Computed values

r²SCAN + spin-orbit coupling run on Mg3HgO4 in Cmmm, electrons finished: Seebeck coefficient at 900 K (doping 1e+18 per cm³) = -468 μV/K, Seebeck coefficient at 900 K (doping 1e+19 per cm³) = -275 μV/K, Seebeck coefficient at 900 K (doping 1e+20 per cm³) = -110 μV/K